{"formula": "cubic Y2Ni2O7", "sg": "Fd-3m, cubic", "case": "element: O, temperature: 1200, vacancies: 2", "xc": "PET-MAD, by classical dynamics", "O diffusion activation energy E_a (2% of O sites vacant, MD with a universal MLIP) [eV]": 0.87}